First-principles data

Li6ZrSn (No. 38) was studied in DFT-PBEsol, where its E_f equals -0.05 eV atom⁻¹.